Simulation summary

Within r2SCAN+rVV10 shifted to the HSE06 gap, CmBr₃ (space group Cmcm) is found to have a direct absorption onset at α = 1 μm⁻¹ of 4.21 eV, a calculated excess of the optical onset over the energy gap of 0.31 eV, a direct absorption onset at α = 10 μm⁻¹ of 4.63 eV, a linear absorption coefficient (direct transitions, 589 nm) of 0.00 per μm and an ideal solar conversion efficiency of a 0.5 micron thick PV cell without phonon-assisted absorption of 0.0 %. Rb2USb2Se6 (space group C2/m) was studied in r2SCAN+rVV10, where its magnetic moment equals 0.0 μ_B/atom. Within DFT-r2SCAN, CuPt₃Ca₂ (space group R3̄m) is found to have a G-modulus of 56.1 GPa, a Young's modulus of 147 GPa, a Poisson ratio (ν) of 0.31, a density ρ of 11.2 g/cm³, a hydrostatic bulk modulus of 129 GPa and a universal elastic anisotropy index of 0.41. Pu₂BaNa₂O₇ (space group I4/mmm) was studied in r2SCAN shifted to the HSE06 gap, where its calculated excess of the optical onset over the energy gap equals 0.49 eV, its direct absorption onset at α = 10 μm⁻¹ equals 3.70 eV, its linear absorption coefficient (direct transitions, 589 nm) equals 0.00 per μm and its ideal solar conversion efficiency of a 0.5 micron thick PV cell without phonon-assisted absorption equals 4.1 %. α-PbCsI₃ (space group Pm3̄m) was studied in r2SCAN+rVV10, where its electron occupation of the 5p subshell per cesium atom equals 6.0, its VBM-referenced center of mass of the occupied Cs 5p partial DOS equals -8.61 eV, its electron occupation of the 6s subshell per lead atom equals 1.9, its VBM-referenced center of mass of the occupied Pb 6s partial DOS equals -7.52 eV, its electron occupation of the 6p subshell per lead atom equals 1.7 and its electron occupation of the 5p subshell per iodine atom equals 5.4. Within r2SCAN+rVV10, Pu₃RbI₈ (space group R3̄m) is found to have an intraband plasma frequency of 0.33 eV, a r.m.s. Fermi speed of 0.35 ×10⁵ m/s, a ρλ of 173 ×10⁻¹⁶ Ω m², a lowest free-carrier plasma energy of 0.11 eV, a largest intraband plasma frequency of 0.40 eV and a ρλ product along the best axis of 122 ×10⁻¹⁶ Ω m². Within r2SCAN+U, CsNiPdF5 (space group Imma) is found to have a C44 of 38.3 GPa, a C55 of 4.8 GPa and a C66 of 12.1 GPa. InZn₂Zr (space group P4/mmm) was studied in DFT-r2SCAN, where its V/N equals 18 Å³ per atom. In₂AuAgSe₄ (space group I4̄2m) was studied in r2SCAN+rVV10, where its average Bader volume of Ag equals 23.5 Å^3, its average Bader volume of Au equals 27.6 Å^3, its average Bader volume of In equals 21.5 Å^3 and its average Bader volume of Se equals 31.2 Å^3. ZrMg₃ (space group P4/nmm) was studied in DFT-r2SCAN, where its bare conduction-electron plasma energy E_p equals 4.94 eV, its lowest bare plasma energy over all polarisations equals 3.66 eV, its energy of the lowest-lying plasmon equals 12.09 eV, its plasmonic quality factor −ε_1/ε_2 at 633 nm equals 1.2, its fraction of incident sunlight absorbed by an opaque specimen equals 22 % and its light transmittance τ_v of a 10 nm layer equals 20 %. Ru₂CrNb₃ (space group Cmmm) was studied in DFT-r2SCAN, where its wavelength of the reflectance dip equals 400 nm and its reflectance at the dip equals 56 %. Au₄Sc₃Ge₂Si₂ (space group Immm) was studied in DFT-r2SCAN, where its ΔE_f equals -0.6 eV/atom.